First-principles data

Compound, Symmetry, System, Method, Remark, Result
Cd5HgS3Se3, Cm, -, DFT-r2SCAN, -, electron effective mass 0.10 m₀
La2Fe2P2N, C2/m, -, DFT-r2SCAN, -, formation energy per atom -1.02 eV atom⁻¹
NiSi2, -, "(311) film, about 15 Å thick", DFT (LDA), -, electron work function 5.01 eV
ZnTiNb2O8, P2, -, HISS, -, computed widest band gap in the vicinity of the Fermi level 5.055 eV; computed highest occupied to lowest unoccupied eigenvalue gap 5.055 eV
Zr4Ti3N7, P-1, "neutral titanium vacancy (V(Ti)) (site 2 of 2), periodic cell with 28 atoms", r²SCAN+SOC, -, density of states N(E) averaged over approximately EF ± 0.4 eV 0.308 states/eV per atom
LaCuO3, Pbcm, -, DFT-HSE06, -, computed lowest direct band-gap energy E_dir 2.679 eV
Pt2Pd8Sn, P-1, "neutral antisite tin on the platinum sublattice (Sn(Pt)), periodic cell with 33 atoms", r²SCAN+SOC, -, density of states N(E) averaged over approximately EF ± 0.4 eV 0.915 states/eV per atom
Ag2CdSiSe2Te2(110), Fmm2, 9.1 Å thick layer, DFT-PBEsol, -, electron affinity (EA) 4.35 eV
Cs4TeSSe4, Cm, -, DFT-HSE06, -, Cs–neighbour distance averaged over the 7 closest atoms 3.751 Å
InSbSe2(10-10), R-3m, 4.8 Å thick layer, DFT-r2SCAN, -, surface energy γ 0.19 J/m2
Cu2ZnO3(100), Pmmn, 5.9 Å thick layer, PBEsol+DMFT, -, maximum long-time d-shell magnetic moment in the paramagnetic phase 0.873 μB; largest equal-time local magnetic moment of any d shell 0.951 μB
ZrRhAu, I4mm, "manganese replacing rhodium (Mn(Rh)), 1-in-9 replacement", DFT-PBEsol, -, substitution energy 1.15 eV
Mg2HgZnTe4, Pm, "neutral tellurium vacancy (V(Te)) (next to 1 Hg and 3 Mg), pure-element reservoirs, 32-atom supercell", DFT-PBEsol, -, ΔEf 1.98 eV
Y8GaGe3Te4, R-3m, "neutral yttrium vacancy (V(Y)) (next to 3 Ge and 3 Te), periodic cell with 32 atoms", DFT-r2SCAN, -, density of states N(E) averaged over approximately EF ± 0.4 eV 0.526 states/eV per atom
Pd2OCl2, I41/amd, "neutral Pd vacancy, 30-atom cell", DFT-PBEsol, "doubtful: the moment doesn't fit the electron count, so bands are partly filled on this k-mesh", net spin magnetic moment per cell 1.766 μB; maximum spin magnetic moment on a single atom 0.307 μB
Pt5GaP, P4/mmm, "lead replacing gallium (Pb(Ga)), 1-in-4 replacement", DFT-r2SCAN, -, density of states N(E) averaged over approximately EF ± 0.4 eV 0.227 states/eV per atom